First-principles data

DFT-PBEsol gives Cu2AuIn2 (P3m1) a C33 of 232.0 GPa, a C44 of 35.12 GPa, an orientationally averaged unscreened plasma frequency of 6.836 eV, a basal-plane Drude plasma energy ħω_p of 7.332 eV, an intraband plasma frequency ωp (E ∥ c) of 5.716 eV and a ρ × λ (directional average) of 11.90 10⁻¹⁶ Ω m².

DFT-PBEsol gives SrTiSb (I4/mmm) a C33 of 42.27 GPa, a C44 of 31.20 GPa, a Poisson's ratio (Voigt–Reuss–Hill average) of 0.230, a vL (polycrystal) of 3.878 km s⁻¹, a polycrystalline shear wave velocity of 2.296 km s⁻¹ and a ΘD (elastic) of 253.2 K.